First-principles data

| Crystal | Space group | Theory | Result |
|---|---|---|---|
| Sc6SiS4 | C2/m | r²SCAN | shear modulus 56 GPa; Young's modulus 139 GPa |
| Ag2 Sb1 Y5(001) slab | I4/mcm | r²SCAN+rVV10 | work function 3.7 eV |
| O8 P3 Rb1 | P-3 | the study of doping limits (r²SCAN, against HSE06's band edges) | n-type doping limit below the conduction-band bottom 2.73 eV; p-type doping limit above the valence-band top 0.82 eV |
| Pt1 Se1 | P4_2/mmc | r²SCAN | density 10.51 g/cm³; energy above competing phases 17 meV/atom; cohesive energy 4.48 eV/atom |